{"formula": "InCuO", "sg": "Cmme", "xc": "PBE", "remark": "doubtful: it relaxed to a cell whose proportions differ from the given one's by over 8%; without LO-TO splitting", "highest zone-center phonon [cm⁻¹]": 603}